First-principles data

According to HSE06, zincblende AlP (ε_biax = -1% in the (110) plane) has a calculated band gap of 2.20 eV. Experimentally, unstrained AlP (F-43m) has a band gap of 2.45 eV (300 K, indirect).